monoclinic ZrO₂, Mg-Ta pair (Mg_Zr–Ta_Zr), charge 0, spin 1/2, about C1 symmetry, nucleus: Zr with 7 O at 2.03 to 2.27 Å, 2.2 Å from the atom with the most spin; PBEsol on HSE06 geometries (remark: this charge is never the stable one); e²qQ/h (⁹¹Zr) 13.1 MHz; Voronoi atomic spin population ρ -0.012 electrons